Calculated properties

DFT-r2SCAN predicts that RhCu3Ga3 (P63/m, No. 176) has a mean Bader basin volume (Rh) of 17.5 Å³, a mean Bader basin volume (Cu) of 11.8 Å³ and a mean Bader basin volume (Ga) of 12.9 Å³.

DFT-r2SCAN predicts that BaHf4(PO4)6 (R-3, No. 148) has a mean Bader basin volume (Ba) of 25.9 Å³, a mean Bader basin volume (Hf) of 9.9 Å³, a mean Bader basin volume (P) of 2.7 Å³ and a mean Bader basin volume (O) of 16.7 Å³.